Calculated properties

| Crystal | Case | Functional | Result |
|---|---|---|---|
| gaseous Nb(O)H(OiPr)2 | name: hydridodiisopropoxooxoniobium | ωB97X-D3(BJ) | Hirshfeld charge on the Nb atom 0.85 e; Hirshfeld charge on the lone O on the central Nb -0.42 e; Hirshfeld charge on the lone H on the central Nb -0.17 e; Hirshfeld charge on each isopropoxo ligand -0.13 e |
| gaseous NbPhF4 | name: tetrafluoro(phenyl)niobium | ωB97X-D3(BJ) | Hirshfeld charge on the Nb atom 1.04 e; Hirshfeld charge on the phenyl ligand -0.07 e; least positive Hirshfeld charge on one F atom -0.25 e; most positive Hirshfeld charge on one F atom -0.24 e |